Ba3Cu2AgO6 (C2/m)
functional: DFT-r2SCAN
mean separation ⟨d⟩ between copper and its 4 closest neighbors: 1.951 Å
mean separation ⟨d⟩ between silver and its 4 closest neighbors: 2.226 Å

Al3AgCu2S6 (C2)
functional: DFT-r2SCAN
mean separation ⟨d⟩ between copper and its 4 closest neighbors: 2.305 Å
mean separation ⟨d⟩ between silver and its 4 closest neighbors: 2.495 Å